{"compound": "the reaction AlH(CH3)2* → AlH(CH3)* + CH3* on Al/Rh-terminated RhAl(110) precovered with 11.9 F per nm²", "system": "1.01 nm² cell", "method": "harmonic transition-state theory on r2SCAN+rVV10//rev-vdW-DF2", "remark": "the same calculation in rev-vdW-DF2 missed its lab check on clean surfaces' barriers; the surface itself rearranges; an adsorbed state may be short-lived; it may split as it lands; the layer has a lower arrangement that the search missed; may include a further rebuilding of the surface; may be too fast, as any rise to the separated fragments isn't counted", "log10 of the forward rate constant in s⁻¹ at 200 °C": 10.6, "log10 of the forward rate constant in s⁻¹ at 300 °C": 11.0, "log10 of the forward rate constant in s⁻¹ at 400 °C": 11.3}